Computed values

mixed H/Br-terminated Si(110), made from the one-H-per-top-Si-atom surface by replacing 9.6 H per nm² with Br, removal of one surface atom as SiBr2(g), 1.25 nm^2 surface supercell
functional: rev-vdW-DF2//r²SCAN+rVV10
remark: not checked against measurements; a rebuilt layer, which a real surface needn't reach; an upper bound
energy cost of removal at the easiest site found, with any ligands abstracted from the surface: 3.49 eV